DFT results

With HSE06, we obtain for N on O's site next to Ti on In's site in bixbyite In2O3 (space group Ia-3) (in its lowest form at each charge) (remark: not checked against measurements) a (+2/0) defect level above the top of the valence band of 1.78 eV, a pressure derivative of the (+2/0) level position above the valence-band maximum of -12 meV/GPa and a shift per unit pressure of the (+2/0) trap depth measured from the conduction band edge, EC − ET of 49 meV/GPa.
Calculations on argon at an interstitial site in Al7GaN8 (space group Cm, No. 8) (ordered alloy) with HSE06 (remark: the carriers may be the host's own; a lower state may be missing; the guest may have taken a host atom's site; a charge may not be stable; the host's gap may be too narrow; this method missed its lab check) yield a (+4/+3) defect level above the top of the valence band of 0.04 eV and a (+4/+3) defect level below the bottom of the conduction band of 5.19 eV.
With HSE06, we obtain for an indium-site vacancy paired with aluminum substituting for zinc in InGaZnO4 (indium gallium zinc oxide) (space group P2/m, No. 10) (cation-ordered structure, In site coordinated by 6 O, average distance 2.19 Å, total magnetic moment 1 μB for q = +1 and 2 μB for q = 0, metastable configuration for q = +1) (remark: the same atoms are lower as another defect; may be a broken-symmetry spin state; one charge is never the lowest (negative U); the spin is unsure) a (+1/0) defect level above the top of the valence band of 0.53 eV and a (+1/0) defect level below the bottom of the conduction band of 2.49 eV.
With r2SCAN with HSE06 band edges, we obtain for manganese at an interstitial site in zircon (ZrSiO4) (remark: a lower state may be missing; less sure for a partly filled d or f shell; the carriers may be the host's own; a charge may not be stable; the host's gap may be too narrow) a (0/-3) defect level above the top of the valence band of 5.92 eV and a (0/-3) defect level below the bottom of the conduction band of 0.53 eV.